Co-decorated Σ19 (331)[11̄0] symmetric tilt GB in face-centred cubic Cu, on Cu sites, solute coverage 3.59 atoms/nm²
functional: r²SCAN
remark: the solute's site lies off the boundary plane
smallest distance between an cobalt atom and any copper atom: 2.44 angstrom
shortest Co-Co contact: 2.53 angstrom
net Bader charge of the Co solute atom: 0.15 e
dilation normal to the GB plane relative to the clean GB: 0.01 angstrom
Co dopant magnetic moment: 1.81 Bohr magnetons